DFT results

Formula, Symmetry, System, Functional, Remark, "Binding energy (of the most stable configuration found, positive if they attract) [eV]"
Ru, P63/mmc, "Si-O pair (Si on Ru's site and interstitial O), 96-site supercell", DFT (r2SCAN), not checked against measurements, 1.323
Mo, "Im-3m, #229", "Ru-Ru pair (Ru on Mo's site), 108-site supercell", DFT (r2SCAN), this method missed its lab check on indium's pairs in Cu and Ag, 0.117
Cu, "Fm-3m, #225", "Si-Ti pair (Si on Cu's site and Ti on Cu's site), 108-site supercell", DFT (r2SCAN), this method missed its lab check on indium's pairs in Cu and Ag, 0.087